- GaInSe3 (P63/mmc): r²SCAN+D4 calculated energy band gap 0.00 eV
- wurtzite-derived Mg2N3Sb (Cmc21): evGW@r²SCAN calculated energy band gap 3.19 eV
- Co4Mn3Si (P4/mmm): GGA-PBEsol calculated energy band gap 0.00 eV
- OSc6 (P-31m): HSE calculated energy band gap 0.00 eV
- GeO4W (P4/mmm): GGA-PBEsol calculated energy band gap 0.00 eV
- In4S4Si (Cc), uniaxial strain ε = +2% along [010]: evGW0@r²SCAN calculated energy band gap 0.98 eV
- C14H14N4S6 (P-1): PBEsol+D3(BJ) calculated energy band gap 0.27 eV
- C8CrTa4WZr2 (P-1), (001)-plane biaxial strain: -3%: HSE calculated energy band gap 0.00 eV
- Ge4NbTi2Zr3 (Amm2), (100)-plane biaxial strain: -1.6%: PBEsol+DMFT calculated energy band gap 0.00 eV
- AgLaO8SSe (P3m1): TPSSh calculated energy band gap 3.79 eV
- RuPt2AgCu4 (R-3m): PBEsol+DMFT calculated energy band gap 0.00 eV
- C7H3ClN2O2 (P-1), at 1.5 GPa: evGW0@r²SCAN calculated energy band gap 5.86 eV
- Co2Pt5Zr (I4/mmm), ferromagnetic (100) planes stacked antiferromagnetically: HSE calculated energy band gap 0.00 eV
- Pd4SbSn (P4mm), using the Ag4SnSb cell parameters: HSE calculated energy band gap 0.00 eV
- Ag2Cu7 (P-31m), on the lattice of Ni2Cu7: r²SCAN calculated energy band gap 0.00 eV
- Nb12Ta2Ti (I4/m): HSE calculated energy band gap 0.00 eV
- Ba2LaO6Ta (P21/c), strained +2.25% in shear between [001] and [010]: r²SCAN calculated energy band gap 4.12 eV
- C8H26In2N4 (P-1): HSE06+D3 calculated energy band gap 4.09 eV
- AlB6As7 (R3): HSE calculated energy band gap 1.83 eV
- B3Fe2Ir (R32): PBEsol+SOC calculated energy band gap 0.00 eV
- Fe4HfZr (F-43m), uniaxial strain ε = -1% along [001]: r²SCAN+rVV10 calculated energy band gap 0.00 eV
- CdMg2Te4Zn (I-42m), (001)-plane biaxial strain: +2%: HSE calculated energy band gap 2.31 eV
- Ni7Zn (Fm-3m): LDA calculated energy band gap 0.00 eV
- CdCrIO6 (P-31c): HSE calculated energy band gap 2.75 eV
- Ag5ClSe2 (C2/m), (001)-plane biaxial strain: +1.6%: vdW-DF-C09 calculated energy band gap 0.57 eV
- AlMn6Ni (Pm-3): r²SCAN calculated energy band gap 0.00 eV
- AsPd5Sc (P4/mmm): GGA-PBEsol calculated energy band gap 0.00 eV
- Co4Ni3Pt (C2/m), (100)-plane biaxial strain: -0.75%: r²SCAN calculated energy band gap 0.00 eV
- N3OTi4 (Cmmm): HSE calculated energy band gap 0.00 eV
- Sn3Se2Te (Cmc21): rev-vdW-DF2 calculated energy band gap 0.00 eV
- AlBGaSb3 (Cm), P1-ordered, unlike-pair fraction 57%: GW (G0W0@r²SCAN) calculated energy band gap 0.85 eV
- wurtz-stannite CdCu2S4Si, under an applied pressure of 5 GPa: GLLB-SC calculated energy band gap 2.88 eV; vs lab value: CdCu2S4Si (wurtz-stannite, Pmn21) at ambient pressure: band gap 2.45 eV (300 K, indirect)